Calculated properties

compound; system; functional; remark; IAO atomic charge of fluorine in the electronic ground state [e]
SiO2 on Si(001); "added F atom (bonded to 1 Si at 1.61 Å; 0.7 Å into the amorphous SiO2 from the interface) at a Si dangling bond (backed by three Si) with added F (charge 0; at the interface) in a stack"; HSE06; one small model of the interface; -0.53